Computed values

According to ωB97M-V/SMD//B3LYP-D4, the aqueous cleavage of the Si-N bond of SiF3-N(CH3)2 (a cluster model of SiCN) by water (3 further explicit waters, in pure water, associative path) (remark: this method missed its lab check) has a Gibbs energy of the product complex relative to the separated reactants (25 °C) of -101.9 kJ/mol.

At the DFT-PBEsol level, polar orthorhombic ZrO2 (space group Pca2_1) with 3.12% of the cations replaced by Ca and 3.12% by W (σ = 0, one Zr30CaWO64 SQS supercell, coherent polarization reversal with polar/spacer layer exchange) (remark: the same calculation in r2SCAN+rVV10 missed its lab check; real films switch at far lower fields) shows an intrinsic coercive field from the path's steepest slope (forward) of 9.1 MV/cm and an intrinsic coercive field from the path's steepest slope (backward) of 8.5 MV/cm.

According to RPBE on rescaled r2SCAN geometries, P_i migration in Ta2N in P-31m, no. 162 (resting state: P_N + kicked-out N) (remark: not checked against measurements; the lowest interstitial has a host atom off its site, which may take a high barrier to reach; in the undisturbed crystal it would dissolve less, bind to vacancies more strongly and perhaps move faster; reaching this path from the most stable site may cost more) has a migration barrier for diffusion within the (001) plane (without zero-point energy) of 2.50 eV and a migration barrier for diffusion within the (001) plane (with zero-point energy from r2SCAN) of 2.46 eV.

At the binary-encounter-Bethe (BEB) theory on G0W0 levels//ωB97X-D3(BJ) level, gaseous TiClI (name: chloroiodotitanium) (remark: not checked against measurements) shows an electron-impact ionization rate coefficient (Maxwellian electrons, kT = 2 eV) of 6.1e-16 m³/s, an electron-impact ionization rate coefficient (Maxwellian electrons, kT = 3 eV) of 4.5e-15 m³/s, an electron-impact ionization rate coefficient (Maxwellian electrons, kT = 5 eV) of 2.6e-14 m³/s and an electron-impact ionization rate coefficient (Maxwellian electrons, kT = 10 eV) of 1.1e-13 m³/s.

According to HSE06 on r2SCAN geometries, a Ga atom (bonded to 4 O; 3.86 Å from the defect) at an O vacancy (charge +2; the missing O was bonded to 1 Ga and 2 Zn; nearest metals Zn at 1.9 Å, Ga at 2.4 Å, Zn at 2.4 Å, Ga at 2.7 Å and Zn at 2.8 Å) in amorphous Ga-Zn oxide (Ga:Zn = 1:1) (remark: such values missed their lab check; a learned potential made the glass) has a quadrupole coupling C_Q of ⁷¹Ga of 21.9 MHz.

At the PBEsol on r2SCAN geometries level, vacancy-assisted Cr migration in NbB2 in P6/mmm, no. 191 (replacing niobium, with a niobium-site vacancy as its partner) (remark: the same calculation in r2SCAN missed its lab check) shows an activation energy of diffusion at a fixed vacancy concentration of 5.46 eV.

According to PBE0-D3(BJ) on r2SCAN+rVV10 geometries, one N2 molecule in amorphous-phase GeSe2 (at the bottleneck of one simulation cell, centered 2.02 Å from the nearest atom of the unperturbed glass, shortest guest–host contact N···Se 3.01 Å) (remark: not checked against measurements; a learned potential made the glass) has a barrier to permeation (highest point of the easiest path through the glass, relative to the free gas) of 0.66 eV and a barrier to diffusion (highest point of the easiest path through the glass, relative to the lowest site) of 0.83 eV.

According to DD-PBE0 on HSE06 geometries, V_Al-N_O in θ-Al2O3 (charge -3, spin 1/2, on the Al site with 4 O at a mean 1.77 Å and the O site with 3 Al at a mean 1.83 Å, about Cs symmetry, nucleus: Al with 5 O at 1.87 to 2.06 Å and 1 N at 1.92 Å, 1.92 Å from the atom with the most spin, mean of 2 alike) has a quadrupole coupling eQVzz/h of ²⁷Al of -7.03 MHz and a net spin on the atom (in its Voronoi cell) of 0.001 electrons.

At the harmonic transition-state theory on rev-vdW-DF2 level, the reaction SiHCl3* → SiHCl2* + Cl* on Ru/Si-terminated CsCl-type RuSi(110) with 6.2 CO per nm² preadsorbed (cell cross-section 0.97 nm^2) (remark: this method missed its lab check on clean surfaces' barriers; DFT didn't follow the whole path) shows a log10 of the forward rate constant in s⁻¹ (200 °C) of -1.9, a log10 of the forward rate constant in s⁻¹ (300 °C) of 0.4, a log10 of the forward rate constant in s⁻¹ (400 °C) of 2.0 and a log10 of the reaction probability per collision from the gas (300 °C, if the layer doesn't block it) of -11.8.

According to ωB97M-V/SMD//B3LYP-D4, the second transition state in the aqueous cleavage of the Si-O bond of Si(CH3)(OH)2-OH (a cluster model of a low-k organosilicate) by OH⁻ (3 further explicit waters, etchant at 1 mol/L, associative path; at this point: Si-O breaks) has a Si-O Wiberg bond order (bond to the leaving group) of 0.20, an intrinsic atomic orbital charge on the central Si of 1.80 e and an intrinsic atomic orbital charge on the leaving O of -0.90 e.

According to r2SCAN on HSE06 geometries, O_i-Zr_Hf in monoclinic HfO2 in P2_1/c, no. 14 (charge +1, spin 1/2, about C1 symmetry, nucleus: Hf with 7 O at 2.05 to 2.26 Å, 3.22 Å from the atom with the most spin) (remark: this charge is never the stable one) has a net spin on the atom (in its Voronoi cell) of -0.001 electrons.

According to PBEsol on r2SCAN+rVV10 geometries, a freestanding (111)-oriented ZrO2 thin film 6 cation layers thick, cut from the ferroelectric orthorhombic Pca2_1 phase (polar along c, 1×2 in-plane supercell, 2 ion pairs adsorbed (OH⁻ on the positive side, H⁺ on the negative side), 2 substitutional yttrium on zirconium sites and 1 oxygen vacancy per 92 Å² supercell, dopants in the cation plane nearest the negative polar surface) (remark: not checked against measurements; includes a lasting rearrangement of the host; sensitive to the arrangement of H) has a change on doping in the vacuum-level step (polarization's positive face minus polarization's negative face) of 0.39 eV.